At the PBEsol level, AgBC4N4 (#215) (-3% axial strain in the [001] direction) shows an atomic volume of 18.4 Å3/atom.
At the r2SCAN level, Ir2CoNi (#12) shows an atomic volume of 12.8 Å3/atom.
At the MS2 level, LaPt2Cu2 (#123) shows an atomic volume of 18.2 Å3/atom.
According to MACE-MPA-0 (machine-learned potential), SrZn2O3 (#71) (ε_biax = -3% in the (001) plane) has an atomic volume of 12.4 Å3/atom.
At the r²SCAN+SOC level, Cd3Hg2SSe4 (#160) shows an atomic volume of 28.3 Å3/atom.
At the PBEsol level, Mg3ZnO4 (#47) (ε_biax = -2.4% in the (001) plane) shows an atomic volume of 9.1 Å3/atom.
According to PBEsol, Zr5Cd (Cmmm) has an atomic volume of 21.7 Å3/atom.
According to PBEsol+D3, BaSr2Bi2 (#164) (remark: doubtful: it relaxed to a cell whose proportions differ from the given one's by over 8%) has an atomic volume of 41.0 Å3/atom.